Simulation summary

Task: estimate the r2SCAN meta-GGA result for triclinic CuW [P-1].
Answer: crystal density 14.88 g/cm^3, formation energy with respect to competing phases 54 meV atom⁻¹, cohesive energy per atom 5.88 eV per atom and DOS at the Fermi level 0.34 per eV per atom

Q: What does HSE06 hybrid DFT give for CaCuSeF [P4/nmm]?
A: The computed bandgap is 2.52 eV.

Task: estimate the r2SCAN meta-GGA result for the (10-17) surface of NbCr4C3 [R-3m].
Answer: surface energy γ 2.10 J m⁻²

Q: What does r2SCAN+U+rVV10 give for monoclinic B4Fe4O16Pb3Sr [Pm]?
A: The formation enthalpy is -2.12 eV per atom.

Q: What does r2SCAN meta-GGA give for hexagonal Ir3U2V [P63/mmc] (remark: the magnetic order is undecided)?
A: The magnetization M is 0.72 Bohr magnetons per atom.

Task: estimate the DFT (PBEsol) result for hexagonal C2LuMn [P63/mmc].
Answer: magnetization M 0.36 Bohr magnetons per atom

Q: What does AFQMC on cohesion (against r2SCAN+rVV10) give for trigonal AlAsBeTe [P3m1]?
A: The ΔE_coh (AFQMC − DFT) is -0.14 eV per atom.

Q: What does r2SCAN+U give for monoclinic F5MnMo [C2/c]?
A: The formation enthalpy is -2.82 eV per atom.

Q: What does r2SCAN+U give for monoclinic BaCrMnO6 [P21/c] (remark: the magnetic order is undecided)?
A: The maximum atomic magnetic moment μ_max is 2.60 μ_B, the magnetic polarization J is 0.26 T and the ferromagnetic stabilization energy relative to the lowest competing magnetic order is 0.0 meV per magnetic atom.

Q: What does r2SCAN+rVV10 give for orthorhombic Cu3P2Ti [Pmn21]?
A: The magnetization M is 0.00 Bohr magnetons per atom.

Q: What does r2SCAN meta-GGA give for orthorhombic B3H16P3Si3 [I212121]?
A: The magnetization M is 0.00 Bohr magnetons per atom.

Q: What does r2SCAN meta-GGA give for orthorhombic AlIn5Nb [Cmcm]?
A: The V/N is 23.5 Å³ per atom.